Calculated properties

[r2SCAN+rVV10] GeSiTe3 (space group P-31m), (10-12) surface: work function φ = 4.84 eV
[DFT-HSE06] CdZnGa4S8 (space group P-4): calculated smallest direct gap = 3.45 eV, calculated band gap with SOC = 3.42 eV
[DFT-r2SCAN] Cr2 Ge3 Ti3 (space group P63/mcm): mean atomic volume = 15.1 Å³/atom
[DFT-r2SCAN] dipotassium trimolybdate (K2Mo3O10) (space group C2/c): self-trapped electron level depth = 1.76 eV, electron self-trapping energy = 0.80 eV, electron self-trapping energy at a metal or metalloid site = 0.80 eV
[DFT-r2SCAN] C1 Mg2 Ni4 (space group Fd-3m): shear elastic modulus = 33 GPa, E = 92 GPa
[r2SCAN+rVV10, against HSE06's band edges] neodymium orthoarsenate (NdAsO4) (space group I41/amd), substitutional carbon on the arsenic site (CAs) (remark: 4f levels left out): energy depth of the deepest C-related level = 2.76 eV, ionisation energy of the C acceptor (EA − E_VBM) = 2.76 eV
[DFT-r2SCAN] Cu2 O7 Sr4 (001) (space group C2/m): surface formation energy = 0.72 J/m²
[r2SCAN+rVV10] Cu2 Ge3 Hf3 (space group Cmcm): shear elastic modulus = 83 GPa, E = 210 GPa
[DFT-r2SCAN] Ag5 Au5 Zn2 (010) (space group C2/m): surface formation energy = 1.02 J/m²
[DFT-r2SCAN] Cu2 S1 Se3 Si1 Zn1 (010) (space group Cm) (remark: on (010), next to Cu, Se and Zn): adsorption energy ΔE_ads of H2 dissociated into neighboring fragments, calculated with r2SCAN = 0.06 eV
[DFT-r2SCAN] PbIn2O5 (space group Cmcm): density ρ = 7.17 g/cc, energy relative to the most stable decomposition products = 43 meV per atom, atomization energy per atom = 4.18 eV/atom
[RPBE] Ga6 Pt1 Ru5 (123) (space group Immm): surface formation energy = 1.43 J/m²
[DFT-r2SCAN] Co4 Ga3 Mn1 (space group Pmmm): mean atomic volume = 11.7 Å³/atom
[DFT-HSE06] O6 Sr1 W2 (space group C2/m): calculated energy gap = 2.57 eV
[a fit to the RPA's screening (on r2SCAN's bands)] Hf1 O6 Si2 (space group C2/c): range-separation parameter of the model dielectric function = 1.39 Å⁻¹
[DFT-r2SCAN] Ag1 Ba2 Te4 (112) (space group P-4m2): work function φ = 4.67 eV
[DFT-r2SCAN] disilicon dinitride oxide (Si2ON2) (space group Cmc21): calculated energy gap = 5.64 eV
[r2SCAN+rVV10] Ca2CdAs2 (space group Cmc21), (011) surface (remark: may be polar): surface formation energy = 0.93 J/m²
[DFT-HSE06] Ca1 Li2 O4 Ti1 (space group I-42m): calculated smallest direct gap = 6.40 eV, density ρ = 3.07 g/cc, energy relative to the most stable decomposition products = 15 meV per atom
[r2SCAN+U] Ba1 Ca1 F7 Fe1 (11-1) (space group P21/c): surface formation energy = 0.47 J/m²
[the study of a defect (r2SCAN+rVV10, against HSE06's band edges)] Ag3 Ga2 In1 Se6 (space group I-4), oxygen at an interstitial site (O_i): mid-gap defect formation energy in the most favourable chemical-potential limit = 1.85 eV, interstitial formation energy at mid-gap (elemental reference) = -0.53 eV
[DFT-r2SCAN] Ag2 Y1 (space group I4/mmm): B0 = 83 GPa
[DFT-r2SCAN] N1 Tc2 (space group P63/mmc): mean atomic volume = 11.1 Å³/atom
[DFT-r2SCAN] tungsten hemiboride (W2B) (space group I4/mcm): B0 = 349 GPa
[DFT-r2SCAN] B6 Co20 V3 (space group Fm-3m): highest magnetic moment on any atom = 1.48 Bohr magnetons, saturation magnetization = 0.90 T, spin polarization ratio at the Fermi energy (absolute value) = 50 %
[DFT (LDA)] In1 Ni6 Te2 (space group I4mm): repulsive spin-fluctuation interaction strength μs = 0.17
[DFT-r2SCAN] wurtz-stannite Ag2CdGeS4: mean linear thermal expansion coefficient at 300 K within the full quasi-harmonic approximation (r2SCAN) = 7.2 10⁻⁶/K, percentage of the positive CTE contribution offset by negative-Grüneisen modes at 300 K (r2SCAN) = 30 %
[RPBE] Ca3 Ga3 Zn2 (010) (space group Cmcm): adsorption energy of atomic nitrogen at the GGA-RPBE level = -0.45 eV
[r2SCAN+U] La7 Mo7 O30 (space group R-3): density ρ = 6.09 g/cc, energy relative to the most stable decomposition products = 1 meV per atom
[DFT-r2SCAN] Cd1 Hg3 Te4 (space group P-43m): net spin moment = 0.00 Bohr magnetons per atom
[DFT-r2SCAN] In31 N32 Zr1 (space group Pm-3m): density ρ = 8.38 g/cc, energy relative to the most stable decomposition products = 174 meV per atom, atomization energy per atom = 3.63 eV/atom, electronic DOS g(EF) = 0.04 per eV per atom
[r2SCAN+rVV10] Hf1 S1 Te1 (space group P-3m1): density ρ = 7.05 g/cc, atomization energy per atom = 5.46 eV/atom